1. ordered Hg0.25Zn0.75Ba0.5Ca0.5O2 in P4/mmm, +0.8% [100] uniaxial strain: PET-OMAD-S (machine-learned potential) E_strain 0.194 meV/atom, axial stress under uniaxial loading (tensile positive) 0.601 GPa
2. MoN in P63/mmc: vdW-DF-cx N(EF) 0.364 states/eV per atom
3. In2Ga5P7 in R3m: DFT (PBEsol) atomic volume 21.6 Å3/atom
4. Cs2NaFeF6 in Fm-3m: SevenNet-l3i5 (machine-learned potential) softest optical mode frequency at q = 0 (negative if unstable) 73.82 cm^-1